Calculated properties

r2SCAN+rVV10 gives AgGa4S7 (silver gallium sulfide) [Pmn2_1] an occupied S 3p band centre relative to the VBM of -2.49 eV.
r2SCAN+rVV10 gives potassium tetrabromoindate [Pnna] an occupied Br 4p band centre relative to the VBM of -1.04 eV.
r2SCAN+rVV10 predicts that SrYCuTeS2 [Cmcm] has an occupied Te 5p band centre relative to the VBM of -2.81 eV, a S 3p orbital occupancy per atom of 5.0 and an occupied S 3p band centre relative to the VBM of -3.34 eV.
r2SCAN+rVV10 gives FrGdMnSe3 (francium gadolinium manganese selenide) [Cmcm] an occupied Se 4p band centre relative to the VBM of -1.88 eV.
r2SCAN+rVV10 predicts that RbTlGeI4 [I4mm] has an occupied Ge 4s band centre relative to the VBM of -7.26 eV, a Ge 4p orbital occupancy per atom of 2.0, an I 5p orbital occupancy per atom of 5.3 and an occupied I 5p band centre relative to the VBM of -2.35 eV.
r2SCAN meta-GGA gives BaMnP2S8 [P-3] an occupied S 3p band centre relative to the VBM of -2.58 eV.
r2SCAN+rVV10 gives BaUCuAs3 [Cmcm] an occupied Cu 3d band centre relative to the VBM of -2.93 eV, an As 4s orbital occupancy per atom of 1.6, an occupied As 4s band centre relative to the VBM of -10.17 eV, an As 4p orbital occupancy per atom of 3.8 and an occupied As 4p band centre relative to the VBM of -2.20 eV.
r2SCAN+rVV10 gives RbLuTe4 (rubidium lutetium telluride) [P4/nbm] an occupied Te 5s band centre relative to the VBM of -11.68 eV, a Te 5p orbital occupancy per atom of 4.4 and an occupied Te 5p band centre relative to the VBM of -3.23 eV.